Simulation summary

crystal, symmetry, system, theory, remark, result
amorphous HfO2 surface at a coverage of 6.7 OH per nm², -, "surface O atom (bonded to H and Hf, and to Al of the adsorbate; level with the adsorbate-free surface's top heavy atom) beside intact adsorbed Al(NMe2)3, adsorption density 0.84 nm⁻²", r²SCAN on r²SCAN+rVV10 geometries, "one small patch, and a learned potential made the glass; at best metastable, as a reacted form is lower", "Bader charge of O (ground state) -1.41 e; Bader charge of O (with the core hole, counting its charge) -0.85 e"
α-cristobalite SiO2(101) with 4.9 single silanols per nm², -, "O atom (in C6H18N3O3Zr; bonded to 2 O; accepting an H bond from O) of the adsorbed product of the step O-Zr(NMe2)3* + O3 → O-Zr(NMe2)2(NMeCH2-OOOH)* (earlier: Zr(NMe2)4 binds at O-H and loses NMe2 as HNMe2), coverage 0.61 per nm²", r²SCAN on r²SCAN+rVV10 geometries, "the product may have lower forms; less sure, as electrons probably drifted into a level that the hole pulls down", "Bader charge of O (with the core hole, counting its charge) -0.03 e; adsorbate's gain of Bader electrons with the core hole (which overstates the charge transfer) 0.12"
m-ZrO2, -, "(Y_Zr + Ge_Zr) complex, q = -1", r²SCAN, -, Bader charge of O (mean over 2 atoms 3.1 Å from the defect's centre) -1.33 e; Bader charge of Zr (one atom 3.1 Å from the defect's centre) 2.66 e; Bader charge of O (mean over 2 atoms 3.4 Å from the defect's centre) -1.31 e; Bader charge of O (mean over 2 atoms 3.9 Å from the defect's centre) -1.35 e; Bader charge of O (one atom 4.2 Å from the defect's centre) -1.37 e; Bader charge of Zr (one atom 4.7 Å from the defect's centre) 2.66 e
hexagonal La2O3, P-3m1, "Y on La's site next to interstitial O, charge +2, on the O site with 4 La at 2.37 to 2.45 Å", r²SCAN, -, Bader charge of O (mean over 2 atoms 1.4 Å from the defect's centre) -0.77 e; Bader charge of O (one atom 2.7 Å from the defect's centre) -1.40 e; Bader charge of O (mean over 2 atoms 2.8 Å from the defect's centre) -0.77 e; Bader charge of La (one atom 3.0 Å from the defect's centre) 2.13 e; Bader charge of O (mean over 2 atoms 3.2 Å from the defect's centre) -1.38 e; Bader charge of La (mean over 2 atoms 3.2 Å from the defect's centre) 2.08 e